Computed values

ordered Mo₀.₇₅W₀.₂₅ (No. 225) | EAM (force field) | ΔH_mix from the Im3̄m end members Mo and W 1.707 meV per atom
B2 Mo₀.₅W₀.₅ | SevenNet-0 (machine-learned potential) | ΔH_mix from the Im3̄m end members Mo and W -25.43 meV per atom